Calculated properties

Within RPBE//r2SCAN+rVV10, the etch step (*Ge)(*Si)SiH2 → the surface without it + SiH2(g) (SiH2 leaving; once the site has reacted with 1 H2) on Si0.5Ge0.5(100)-(2×1), with one H on each dimer atom (at the Si that starts bonded to H at 1.49, H at 1.49, Si at 2.35 and Ge at 2.39 Å, whose 2.39 Å bond breaks, whose 2.35 Å bond breaks, 1.22 nm² cell) (remark: r2SCAN+rVV10 missed its lab check on barriers; no saddle was found; one random arrangement of the alloy) is found to have an activation energy of 3.68 eV.

Within r2SCAN meta-GGA, an O atom (bonded to 2 In and 1 Ga; 3.74 Å from the defect) at an O vacancy holding one H (charge -1; as H on metal; the missing O was bonded to 4 In; nearest metals In at 1.5 Å, In at 2.1 Å, In at 2.2 Å, In at 2.5 Å and Zn at 3.7 Å) in amorphous In-Ga-Zn oxide (In:Ga:Zn = 5:1:6) (remark: such values missed their lab check; a learned potential made the glass; it may ionize in a larger cell; metals trap two of the electrons, and in HSE06 such forms are almost never as stable as charge +1) is found to have a ¹⁷O QCC (C_Q) of 4.12 MHz and an asymmetry parameter of the nuclear quadrupole interaction of 0.29.